{"formula": "Ag4In5", "case": "(100)-oriented slab, about 10 Å thick, with Au for the outermost In", "xc": "PBEsol", "remark": "doubtful: the cells may differ in a second way, such as a distortion that only some of them made, so their differences needn't come from the stated change", "D(E) averaged from about 0.2 eV below to about 0.2 eV above EF [states/eV per atom]": 0.443}
{"formula": "Co5Cr", "sg": "Cm", "case": "(010) surface, 4.9 Å film", "xc": "PBEsol", "D(E) averaged from about 0.2 eV below to about 0.2 eV above EF [states/eV per atom]": 1.364, "spin polarization near the Fermi level [%]": -45.02, "highest spin moment of any atom [μ_B]": 1.768}
{"formula": "CuMg5Rh6", "sg": "Immm", "case": "(001) surface, 6.5 Å film", "xc": "HSE12", "D(E) averaged from about 0.2 eV below to about 0.2 eV above EF [states/eV per atom]": 0.537}
{"formula": "TaPt2S2Se4", "sg": "Cm", "xc": "LDA", "D(E) averaged from about 0.2 eV below to about 0.2 eV above EF [states/eV per atom]": 0.438}
{"formula": "Mg4LaIr2", "sg": "P42/mnm", "case": "(100) surface, 4.2 Å film", "xc": "HSE06", "D(E) averaged from about 0.2 eV below to about 0.2 eV above EF [states/eV per atom]": 0.384}
{"formula": "Au2BiSn", "sg": "Pmmn", "case": "(100) surface, 8.8 Å film", "xc": "r2SCAN", "remark": "doubtful", "D(E) averaged from about 0.2 eV below to about 0.2 eV above EF [states/eV per atom]": 0.436}
{"formula": "CuInSn", "sg": "F-43m", "xc": "GAM", "D(E) averaged from about 0.2 eV below to about 0.2 eV above EF [states/eV per atom]": 0.358, "avg. Fermi velocity vF [10⁵ m/s]": 11.54}
{"formula": "Al4Co2Ir", "sg": "R-3m", "case": "(0001) surface, 19.4 Å film", "xc": "HSE12s", "D(E) averaged from about 0.2 eV below to about 0.2 eV above EF [states/eV per atom]": 0.546}